melt-quenched amorphous Si40N40O20 (at.%), substitutional Cl impurity at the O site / HSE06 (remark: this method missed its lab check in oxides; a learned potential made the glass; often inside a band) / SD of vertical charge transition level from E_VBM across defect sites (q: 0 → -1): 0.49 eV
melt-quenched amorphous Al40O60 (at.%), substitutional S impurity at the Al site / HSE06 (remark: this method missed its lab check; a learned potential made the glass; only 3 of 6 sites gave a value; often inside a band) / SD of vertical charge transition level from E_VBM across defect sites (q: +1 → +2): 0.08 eV
melt-quenched amorphous Zr33.33O66.67 (at.%), substitutional I impurity at the O site / HSE06 (remark: this method missed its lab check; a learned potential made the glass; only 3 of 6 sites gave a value) / SD of vertical charge transition level from E_VBM across defect sites (q: 0 → +1): 0.65 eV